First-principles data

Within LAK, neutral antisite nickel on the copper sublattice in Ni3CuAl2 (P4/mmm) (24-atom host supercell, chemical potentials taken from the elemental phases) (remark: doubtful: it includes the strain energy of another functional's geometry) is found to have a formation energy E_f of 0.23 eV.

Zn2Al3 (P-3m1) was studied in r2SCAN, where its a equals 2.800 Å and its c equals 11.38 Å.

A (001)-oriented surface of SiO2 (P2_1/c) (4.1-Å-thick slab) was studied in MS0 (remark: doubtful: it includes the strain energy of another functional's geometry), where its specific surface energy equals 0.62 J m⁻². In experiments on SiO2 (phase not stated), the mean surface energy is 0.287 J/m² (surface free energy in vacuo).

Cs2LaAgI6 (P-3m1) was studied in r2SCAN, where its hole effective mass (harmonic mean over directions) equals 1.119 m0.

Within r²SCAN+rVV10, MoCo3 (Pmmn) is found to have a magnetic moment per atom of 0.50 μB per atom.

Within WC, Sc5InAl2 (I4/mcm) is found to have a N(E) within ~0.4 eV of E_F of 1.119 states/eV per atom.

Within r2SCAN, a (110)-oriented surface of MoCoGa (F-43m) (7.9-Å-thick slab) is found to have a mean nearest-neighbor separation of 2.333 Å, a distance between the top and bottom atomic planes of the slab of 6.053 Å and a shortest interatomic distance of 2.302 Å.

W2MoSe3STe2 (Cm) was studied in AK13, where its computed band gap equals 1.20 eV.

Within r²SCAN+D3(BJ), ordered Hf0.5Ti0.5Te2 (P-3m1) is found to have a N(E) within ~0.4 eV of E_F of 0.369 states/eV per atom.

A (100)-oriented surface of MgLaPd2Al (P4/nmm) (10.7-Å-thick slab) was studied in r2SCAN, where its mean nearest-neighbor separation equals 2.664 Å, its distance between the top and bottom atomic planes of the slab equals 8.833 Å and its shortest interatomic distance equals 2.445 Å.

Within r2SCAN, neutral antisite magnesium on the sulfur sublattice in NaMgSO4F (C2/c) (32 atoms per supercell) is found to have a net spin magnetic moment per cell of 2 μ_B, a maximum site-projected spin moment of 0.640 μ_B and a median energy of optical excitations of 10.76 eV.

The (10-10) surface of Sr2NiCu (P63/mmc) (3.6 Å film) was studied in HSE06, where its N(E) within ~0.2 eV of E_F equals 0.513 states/eV per atom.